Computed values

Formula & Symmetry & Functional & Volume [Å³ per atom] \\
\hline
monoclinic NaLi₃Be₂TeS₃ & Cm & HISS & 18.4 \\